Compound & Case & Theory & Remark & Activation barrier (from the adsorbed state) [eV] & Transition-state energy (relative to the separated reactants) [eV] & Reverse barrier (from the adsorbed products) [eV] & Overall barrier (largest rise from any state to a later one, desorption included) [eV] \\
\hline
α-cristobalite SiO$_2$(101) surface with a single-silanol density of 4.9 nm⁻² & reaction O-WCl4* + H2 → O-WHCl3* + HCl (co-reactant's ligand exchange; following O-H* + WCl5 → O-WCl4* + HCl; the grafted W is bonded to one O and one OH of the surface), slab model with a 1.63 nm² lateral cell & r2SCAN+rVV10 & this method missed its lab check on barriers & 1.07 & 0.98 & 0.20 & 1.18 \\